Calculated properties

* hexagonal CaAlAsO in P6$_{3}$mc, No. 186: GGA-PBEsol formation energy per atom -1.9 eV/atom
* tetragonal SrNi$_{2}$As$_{2}$ in I4/mmm, No. 139, +3% isotropic strain within the (100) plane: PBEsol+DMFT maximum PM-phase persistent d-shell moment 0.070 Bohr magnetons, largest instantaneous d-shell magnetic moment 0.977 Bohr magnetons, quasiparticle mass enhancement 1.271
* rhombohedral Ga$_{5}$PN$_{2}$Sb$_{2}$ in R3m, No. 160: PET-OMAD-S (machine-learned potential) formation energy per atom 0.0 eV/atom
* monoclinic K$_{2}$LiScI$_{3}$Br$_{3}$ in Cm, No. 8: HSE calculated E$_{g}$ 3.6 eV